{"formula": "Sr3CaS4", "sg": "Cmmm, #65", "case": "hole-type charge carriers", "xc": "r2SCAN with spin–orbit coupling", "thermopower at 300 K for a doping level of 1e+18 cm⁻³ [μV/K]": 539, "thermopower at 300 K for a doping level of 1e+19 cm⁻³ [μV/K]": 343, "thermopower at 300 K for a doping level of 1e+20 cm⁻³ [μV/K]": 168, "thermopower at 300 K for a doping level of 1e+21 cm⁻³ [μV/K]": 67}